DFT results

| crystal | symmetry | case | method | remark | E$_{vac}$ − E$_{CBM}$ [eV] | measured |
|---|---|---|---|---|---|---|
| Mg2AsCl | R3m | (11-20) surface, 10.9 Å film | HSE | - | 3.5 | - |
| zincblende GaN (110) surface | - | 6.4 Å film | GGA-PBEsol | - | 4.2 | GaN (P63mc): electron affinity = 4.1 eV (n-type) |
| Bi$_{2}$Sb$_{2}$Se$_{3}$Te$_{3}$ | - | neutral Te-on-Se antisite (TeSe) (next to 1 Bi and 2 Sb) in a sheet, 20-atom cell | revTPSS | doubtful | 4.8 | - |
| SSeZn$_{2}$ (11$\bar{2}$0) surface | P3m1, #156 | 3.9 Å film | GGA-PBEsol | - | 3.2 | - |
| GaHSiSr (11$\bar{2}$0) surface | P3m1, #156 | 4.2 Å film | r²SCAN | - | 3.1 | - |
| alpha-quartz SiO2 | P3121 | (0001) surface, 10.9 Å film | GGA-PBEsol | - | 4.7 | SiO2 (amorphous): electron affinity = 0.9 eV (300 K, approximate) |
| Cs$_{2}$HfS$_{3}$ (010) surface | P2$_{1}$/m, #11 | 7.7 Å film | HSE06@PBE | - | 1.4 | - |
| beta-ZnP2 | P21/c | (001) surface, 7.4 Å film | HSE06@PBE | doubtful: the step to a band edge, which was taken from another method's bands, may not hold here | 4.8 | - |
| B-O$_{5}$Ta$_{2}$ (001) surface | - | 8.0 Å film | GGA-PBEsol | - | 5.4 | O5Ta2 (phase not stated): electron affinity = 3.3 eV |
| HfOTe (11$\bar{2}$0) surface | P3m1, #156 | 7.1 Å film | optB88-vdW | - | 4.2 | - |
| 4H-GaSe | - | 2D form, 4 layers | r2SCAN+D3(BJ) | - | 3.8 | GaSe (phase not stated): electron affinity = 3.35 eV |
| Cu$_{4}$OS (110) surface | P$\bar{4}$3m, #215 | 6.4 Å film | PBE+U | - | 4.4 | - |
| quartz-type GeO$_{2}$ (0001) surface | - | 5.7 Å film | optB88-vdW | - | 6.4 | - |
| Ga2AlAsSb2 | Imm2 | (010) surface, 8.5 Å film | HSE | - | 3.8 | - |
| CdSSeZn (11$\bar{2}$0) surface | R3m, #160 | 12.0 Å film | optB86b-vdW | - | 4.3 | - |
| A-type O$_{3}$Y$_{2}$ (0001) surface | P$\bar{3}$m1, #164 | 11.8 Å film | WC | - | 2.2 | O3Y2 (Ia-3): electron affinity = 1.84 eV |